Within r2SCAN meta-GGA, Cd3Sr3Si4O14 in P1 is found to have a decomposition energy ΔEd (compound minus competing phases) of 32 meV/atom.